When C14H12MnN2O4S [P-1] is calculated with r²SCAN+rVV10, the elastic constant C45 is 3.8 GPa, the elastic constant C46 is -0.8 GPa and the elastic constant C56 is -0.2 GPa. When ZnZrHf [Fmmm, No. 69] is calculated with r2SCAN, the reflectivity at 450 nm is 56 %, the reflectivity at 550 nm is 57 %, the reflectivity at 633 nm is 61 % and the reflectivity at 650 nm is 61 %. When AgPt3Y4 [R-3m, No. 166] is calculated with r2SCAN, the shortest Y–Pt bond length is 2.97 angstrom and the shortest Y–Ag bond length is 3.07 angstrom. When MnPbCaBr6 [P-31c, No. 163] is calculated with r²SCAN+U+rVV10, the electron band mass is 0.76 mₑ.